A (10-11)-oriented surface of La1 Sn6 V6 (P6/mmm) (d_slab = 8.4 Å) was studied in DFT (PBEsol), where its average nearest-neighbor distance ⟨dNN⟩ equals 2.613 Å, its film thickness measured between the outermost atomic centers equals 7.484 Å and its shortest interatomic distance d_min equals 2.358 Å. Within r2SCAN meta-GGA, a (010)-oriented surface of Al1 Cl5 Y4 (C2/m) (d_slab = 3.7 Å) is found to have an average nearest-neighbor distance ⟨dNN⟩ of 2.721 Å, a film thickness measured between the outermost atomic centers of 4.249 Å and a shortest interatomic distance d_min of 2.644 Å. Within r2SCAN meta-GGA, the (110) surface of SrCa3Zn2 (P4mm) (10.5 Å film) is found to have an average nearest-neighbor distance ⟨dNN⟩ of 3.075 Å, a film thickness measured between the outermost atomic centers of 8.585 Å and a shortest interatomic distance d_min of 3.003 Å. Within DFT (PBEsol), a (101) slab of Ba1 In3 Sr2 (thickness ≈ 8 Å, indexed as {310} in the underlying cubic cell, Ga substituted for the outermost In) is found to have an average nearest-neighbor distance ⟨dNN⟩ of 3.277 Å, a thickness t measured between outermost atomic centres of 6.124 Å and a nearest-neighbour separation between a substitutional atom and the host film of 2.941 Å. Within r2SCAN meta-GGA, a (11-20)-oriented surface of C1 Sn1 Y2 (P63/mmc) (d_slab = 3.6 Å) is found to have an average nearest-neighbor distance ⟨dNN⟩ of 2.487 Å, a film thickness measured between the outermost atomic centers of 1.803 Å and a shortest interatomic distance d_min of 2.263 Å. A (10-10)-oriented surface of Al3 Hf3 Pd1 Rh2 (P-62m) (d_slab = 18.5 Å) was studied in r2SCAN meta-GGA, where its average nearest-neighbor distance ⟨dNN⟩ equals 2.628 Å, its film thickness measured between the outermost atomic centers equals 16.92 Å and its shortest interatomic distance d_min equals 2.529 Å. Within r2SCAN meta-GGA, a (110)-oriented surface of Ag7 In3 (C2/m) (d_slab = 8.1 Å) is found to have an average nearest-neighbor distance ⟨dNN⟩ of 2.843 Å, a film thickness measured between the outermost atomic centers of 6.920 Å and a shortest interatomic distance d_min of 2.824 Å. Within r2SCAN meta-GGA, a (10-10)-oriented surface of Fe3 V1 Zr2 (P63/mmc) (d_slab = 8.7 Å) (remark: doubtful) is found to have an average nearest-neighbor distance ⟨dNN⟩ of 2.603 Å, a film thickness measured between the outermost atomic centers of 7.343 Å and a shortest interatomic distance d_min of 2.425 Å. A (11-20) slab of Fr1 Lu1 Se2 (thickness ≈ 8 Å, indices referred to the ordered cell, Cs substituted for the outermost Fr) was studied in DFT (PBEsol), where its average nearest-neighbor distance ⟨dNN⟩ equals 2.918 Å, its thickness t measured between outermost atomic centres equals 7.026 Å and its nearest-neighbour separation between a substitutional atom and the host film equals 3.833 Å. Within HSE06 hybrid DFT, a (100)-oriented surface of Be2 S1 Se4 Zn3 (I-4m2) (d_slab = 3.8 Å) is found to have an average nearest-neighbor distance ⟨dNN⟩ of 2.225 Å, a film thickness measured between the outermost atomic centers of 5.439 Å and a shortest interatomic distance d_min of 1.982 Å. Within DFT (PBEsol), a (100) slab of BaCuSF (barium copper sulfide fluoride) (~8 Å thick, outermost F replaced by Cl) is found to have an average nearest-neighbor distance ⟨dNN⟩ of 2.461 Å, a thickness t measured between outermost atomic centres of 8.035 Å and a nearest-neighbour separation between a substitutional atom and the host film of 2.946 Å. A (11-20)-oriented surface of Ga1 Ge1 Mg4 Pt2 (P-6m2) (d_slab = 8.7 Å) was studied in r2SCAN meta-GGA, where its average nearest-neighbor distance ⟨dNN⟩ equals 2.615 Å, its film thickness measured between the outermost atomic centers equals 6.936 Å and its shortest interatomic distance d_min equals 2.396 Å. Within r2SCAN meta-GGA, a (11-20)-oriented surface of Cu2 Nb1 (P6/mmm) (d_slab = 4.2 Å) is found to have an average nearest-neighbor distance ⟨dNN⟩ of 2.580 Å, a film thickness measured between the outermost atomic centers of 2.541 Å and a shortest interatomic distance d_min of 2.580 Å. Within HSE06 hybrid DFT, a (110)-oriented surface of BaCrO4 (barium chromate(VI)) (I41/amd) (d_slab = 11.1 Å) is found to have an average nearest-neighbor distance ⟨dNN⟩ of 1.810 Å, a film thickness measured between the outermost atomic centers of 10.20 Å and a shortest interatomic distance d_min of 1.615 Å. A (0001)-oriented surface of Bi3 O1 Se3 (P63/m) (d_slab = 15.1 Å) was studied in r2SCAN meta-GGA, where its average nearest-neighbor distance ⟨dNN⟩ equals 2.492 Å, its film thickness measured between the outermost atomic centers equals 12.14 Å and its shortest interatomic distance d_min equals 2.213 Å. Within r2SCAN meta-GGA, a (100)-oriented surface of Cu8 P1 (I4/mmm) (d_slab = 15.1 Å) is found to have an average nearest-neighbor distance ⟨dNN⟩ of 2.452 Å, a film thickness measured between the outermost atomic centers of 13.75 Å and a shortest interatomic distance d_min of 2.291 Å.